First-principles data

formula	symmetry	case	functional	remark	result
hydroxylated monoclinic HfO2(001), with 7.6 bridging OH per nm², then modified (OH replaced by Br: 3.8 per nm²)	-	recoil ejection of Br from the surface, Br recoil perpendicular to and away from the surface, site 0.87 Å below the outermost atom, 2 Br–Hf surface bonds, cell area 1.06 nm², 0 K	r²SCAN molecular dynamics	not checked against measurements; the fragment may still share charge with the slab where its flight was stopped	minimum recoil kinetic energy needed to escape the surface 6.14 eV; ratio of the recoil energy threshold to the removal energy with atoms held fixed 1.13
amorphous indium zinc oxide with an atomic In:Zn ratio of 1:2	-	Zn atom (neighbours O at 1.92, 2.01, 2.14 and 2.25 Å; H at 1.69 Å; nearest metal Zn at 2.80 Å; 1.69 Å from the defect) at an O vacancy holding one H (charge +1; as H on metal; the missing O was bonded to 1 In and 3 Zn; nearest metals Zn at 1.7 Å, Zn at 2.0 Å, Zn at 2.3 Å, In at 2.8 Å and In at 3.1 Å)	HSE06 ΔSCF on r²SCAN geometries	not checked against measurements; a learned potential made the glass; includes a lasting rearrangement of the glass; without the cell's charged background, about 0.2 eV higher per unit of positive charge	EB(Zn 2p) − ⟨EB(Zn 2p, defect-free film)⟩ 0.11 eV
amorphous CaMgSi2O6	-	reaction Mg-O + NH3 → Mg-NH2 + H-O of one molecule with one Mg-O bond, at one 2.01 Å bond picked for a low transition state, with the attacked Mg bonded to 4 O, and the leaving O to 1 Si, 2 Mg and 1 Ca at angles of 87°, 113° and 126° to the bond	PBE0-D3(BJ) on r²SCAN+rVV10 geometries	a learned potential made the glass	theoretical Eg (Γ point, unreacted cell without the molecule) 6.59 eV; theoretical Eg(Γ) of the cell in the reactant complex 6.60 eV; theoretical Eg(Γ) at the transition state 6.16 eV; theoretical Γ-point electronic gap of the cell in the reaction's final state 5.43 eV
orthorhombic Si2CN4	Aea2	K_Si center	DFT (r2SCAN)	the spin is unsure	on-site magnetic moment of K in the -1 charge state, integrated over the PAW sphere 0.00 μ_B; on-site magnetic moment of K in the -2 charge state, integrated over the PAW sphere 0.00 μ_B
C_O + F near the interface of amorphous Al2O3 on amorphous InGaZnO4	-	d_int = 2.8 Å (in a-InGaZnO4, from interface #1)	hybrid DFT (HSE06)	one site in one model; includes a wider rearrangement of the stack; an unsure charge correction; not checked against measurements	E_bind (> 0 if bound) relative to interstitial F 6.3 Å into amorphous InGaZnO4, EF at VBM (a-InGaZnO4) 0.81 eV; energy to release F to an interstitial site 6.3 Å into amorphous InGaZnO4, Fermi level at mid-gap of amorphous InGaZnO4 0.81 eV; E_bind (> 0 if bound) relative to interstitial F 6.3 Å into amorphous InGaZnO4, EF at CBM (a-InGaZnO4) 0.92 eV
amorphous multicomponent oxide with In, Ga and Zn cations in a mole ratio of 3:2:1	-	O atom (bonded to 1 Ga and 3 Zn; 2.60 Å from the defect) at an O vacancy with one H 2.9 Å away (charge -1; as H on metal; the missing O was bonded to 1 In, 1 Ga and 2 Zn; the metals nearest to the vacant site are Ga at 1.7 Å, In at 1.9 Å, Zn at 2.2 Å, Zn at 2.3 Å and In at 3.6 Å)	LAK on r²SCAN geometries	such values missed their lab check; a learned potential made the glass; it may ionize in a larger cell; metals trap two of the electrons, and in HSE06 such forms are almost never as stable as charge +1; the sign means little, as η is near 1	¹⁷O C_Q -2.36 MHz
reaction Ir(C2H4)2(Cp)* → Ir(C2H4)2* + (Cp)* on Ir(211)	-	-	RPBE//rev-vdW-DF2	this method puts whole depositions too far uphill; an adsorbate's ring lies on the surface, and has nearly left its metal	ΔrE for separately adsorbed species -1.01 eV
HCOOH on clean GaAs(110)	-	adsorbed without dissociation, 0.74/nm²	r²SCAN+rVV10	this method missed its lab check	adsorption energy (negative if bound) -0.92 eV
the gas-phase insertion WBr5 + SiF2 → W(SiBrF2)Br4	-	-	ωB97X-D3(BJ)	-	d(W-Br) for the reacting bond of reactant 1 2.39 Å; W–Br Mayer bond order in the first reactant (reacting bond) 1.20; Hirshfeld charge q_W in reactant 1 0.39 e
niobium cluster (n = 6) on a bare theta-phase TaN(0001) substrate with an tantalum-terminated surface	-	lowest-energy structure lying parallel to the surface	DFT (PBEsol)	-	minimum Nb–Nb distance within the cluster 2.38 Å; nearest-neighbour distance to surface Ta 2.57 Å; cluster net charge from Bader analysis -0.33 e; Hirshfeld net spin population N↑ − N↓ of the cluster 0.0 μ_B; cluster adhesion energy referenced to the unrelaxed gas-phase cluster in its supported shape (positive means bound) 21.55 eV
aqueous cleavage of the Si-Si bond of SiH(OSiH3)2-SiH3 (a cluster model of silicon's native oxide) by OH⁻ with N(CH3)4⁺	-	reactants plus 3 explicit H2O, preformed etchant complex conc. 1 M, associative mechanism	ωB97M-V/SMD//B3LYP-D4	this method missed its lab check	electronic energy ΔE of the product complex referenced to the free reactants -206.1 kJ/mol
hydroxylated (101) face of α-cristobalite SiO2 with 4.9 OH nm⁻² present as single silanols	-	band of the Si-O stretch of OH bonded to Si (mixed with the motion of the slab's own bonds; the lower in wavenumber of 2 such; one mode per cell) at the reacting site before the step O-HfCl3* + N2H4 → O-HfCl2(NHNH2)* + HCl (earlier: HfCl4 binds at O-H and loses Cl as HCl), in-plane cell area of 1.6 nm²	DFT (PBEsol)	-	average length of the stretching bonds 1.643 Å
β-Si3N4	-	Ag_Si center, charge -2, spin 1/2, about Cs symmetry, nucleus: Ag with 4 N at 2.04 to 2.09 Å, part of the defect and with the most spin	hybrid DFT (HSE06)	transition-metal guests' couplings missed their lab check; the orbital term is left out, and may be large	a_iso(¹⁰⁷Ag) 68.7 MHz; silver-107 anisotropic hyperfine interaction parameter b (with A∥ = a + 2b) -32.3 MHz
the aqueous cleavage of the Si-O bond of Si(CH2NH2)(OH)2-OSiH3 (a cluster model of a low-k film or a silane's monolayer) by H3PO4	-	3 further explicit waters, etchant at 1 mol/L, associative path	r²SCAN-D4/SMD//B3LYP-D4	this method missed its lab check	Gibbs free energy of the reactant complex relative to the separated reactants at 25 °C -51.7 kJ/mol; first transition-state free energy referenced to the reactants at infinite separation (silicon–oxygen bond formation, 25 °C) -20.8 kJ/mol; ΔG(separated reactants → intermediate adduct) at 25 °C -29.8 kJ/mol; relative Gibbs energy of TS2 (Si-O cleavage and H transfer, 25 °C, separated reactants = 0) -2.2 kJ/mol; Gibbs free energy change from the separated reactants to the product complex at 25 °C -41.6 kJ/mol
reaction Si(SiH3)F2-SiH3 + HF2⁻ (Si-Si cleavage, aqueous, Si cluster model)	-	microsolvated by 4 extra waters, 1 mol/L etchant, associative route	LC-ωPBE-D3(BJ)/SMD//B3LYP-D4	this method missed its lab check; in ωB97M-V/SMD it lies below a neighboring minimum, so is no barrier from that side	ΔG‡ of TS4 measured from the separated reactants at 25 °C (step with 2 H transfers) 42.5 kJ/mol
polar-oriented GaN with Si3N4 overlayers	-	N dangling bond (backed by three Ga) (charge -1; 0.9 Å into the GaN from the interface at the N face (000-1) of GaN; nearest its centre are N at 0.0 Å, Ga at 1.8 Å and Ga at 1.8 Å) in a stack	PBEsol on HSE06 geometries	atoms' shifts narrowly missed their lab check; one small model of the interface	defect-induced N 1s core-level binding-energy shift without final-state effects, for an individual atom 0.0 Å from the defect centre -1.82 eV; average initial-state Ga 2p BE shift due to the defect for 2 atoms 1.8 Å from its center -0.85 eV; defect-induced Ga 2p core-level binding-energy shift without final-state effects, for an individual atom 1.9 Å from the defect centre -0.82 eV; defect-induced Ga 2p core-level binding-energy shift without final-state effects, for an individual atom 3.0 Å from the defect centre -0.47 eV; defect-induced N 1s core-level binding-energy shift without final-state effects, for an individual atom 3.0 Å from the defect centre -0.55 eV; initial-state ΔBE(N 1s) due to the defect (avg. of 2 atoms, lower ΔBE of 2 site types 3.1 Å from defect center) -0.54 eV
gaseous AsOCl3	-	name: trichlorooxoarsenic	binary-encounter-Bethe (BEB) theory on G0W0 levels//ωB97X-D3(BJ)	not checked against measurements	Maxwellian EII rate coefficient at kT_e = 2 eV 1.7e-16 m³/s; Maxwellian EII rate coefficient at kT_e = 3 eV 1.9e-15 m³/s; Maxwellian EII rate coefficient at kT_e = 5 eV 1.5e-14 m³/s; Maxwellian EII rate coefficient at kT_e = 10 eV 9.1e-14 m³/s
β-Ga2O3	C2/m	Al on Ga's site next to Zn on Ga's site, charge 0, spin 1/2, on the Ga site with 4 O at a mean 1.84 Å and the Ga site with 6 O at a mean 2.00 Å, about C1 symmetry, nucleus: O with 3 Ga at 1.86 to 2.00 Å, 2.45 Å from the atom with the most spin	r²SCAN on HSE06 geometries	in a test radical the isotropic part was over 25% off the all-electron value	a_iso(¹⁷O) -46.0 MHz; anisotropic ¹⁷O hyperfine coupling constant b (A∥ = a + 2b) -34.9 MHz
HCN* scission to CH* + N* on Si-terminated NbSi2 (10-12) precovered by 2.0 N nm⁻²	-	in-plane cell area 1.53 nm²	harmonic transition-state theory on optB88-vdW//rev-vdW-DF2	the same calculation in rev-vdW-DF2 missed its lab check on clean surfaces' barriers; the surface itself rearranges; the search may have missed a lower arrangement of the layer; any barrier to entering the layer is left out	base-10 logarithm of the reaction probability per incident gas molecule at 300 °C, if not blocked by the layer 0.0
hexagonal ZrB2	P6/mmm	(11-20) cleavage, AlB2 structure, stepped cut, in-plane cell dimensions 5.49 Å × 7.10 Å	r²SCAN+rVV10 on r²SCAN geometries	not checked against measurements	Griffith work of fracture after relaxation (both fracture surfaces together, lowest-energy structure identified by r2SCAN) 7.21 J/m²
3C-SiC	F-43m	Cu_Si center, total magnetic moment 2 μB for q = -1 and 1 μB for q = -2	DFT (r2SCAN)	the spin is unsure; such values missed their lab check	lattice relaxation energy in charge state -1, starting from the relaxed structure of charge state -2 0.24 eV; Huang–Rhys factor in charge state -1, starting from the geometry of charge state -2 4.0; effective harmonic phonon energy of the q = -1 potential energy curve in the -1/-2 configuration coordinate diagram 48 meV; lattice relaxation energy in charge state -2, starting from the relaxed structure of charge state -1 0.24 eV; Huang–Rhys factor in charge state -2, starting from the geometry of charge state -1 3.9; effective harmonic phonon energy of the q = -2 potential energy curve in the -1/-2 configuration coordinate diagram 49 meV
pristine InP (110) facet	-	Hf atom (bonded to 4 N, and to P of the surface) of intact adsorbed Hf(NMe2)4, θ = 0.68 nm⁻²	PBEsol ΔSCF on r²SCAN+rVV10 geometries	its lab check passed, but had no case like this; its calibration, in a metal, may not carry over; less sure for a transition metal in a compound	BE(Hf 4f7/2) relative to E_vac of the surface prior to adsorption (single-line experimental calibration) 20.45 eV
gaseous W(CO)4(thf)	-	name: tetracarbonyl(tetrahydrofuran)tungsten	binary-encounter-Bethe (BEB) theory on Hartree-Fock orbitals with an ωB97M-V threshold	not checked against measurements	8 eV total electron ionisation (EI) cross-section 0.303 Å²; 10 eV total electron ionisation (EI) cross-section 1.65 Å²; 12 eV total electron ionisation (EI) cross-section 2.85 Å²; 15 eV total electron ionisation (EI) cross-section 4.41 Å²; 20 eV total electron ionisation (EI) cross-section 8.72 Å²; 30 eV total electron ionisation (EI) cross-section 16.9 Å²
tetragonal (P42/nmc) phase of Hf0.5Zr0.5O2 doped with Ba on 6.25% of cation sites, with 3.12% of the O sites vacant for charge compensation	-	in-plane lattice fixed to the polar phase's (111) plane at 0% biaxial strain, most stable orientation of this phase, one Hf15Zr15Ba2O62 special quasirandom structure	r²SCAN+rVV10	the tetragonal cell is distorted, and is tetragonal only on average	effective number of nearest neighbors of O 3.3; average bond distance of O to its bonded neighbors 2.149 Å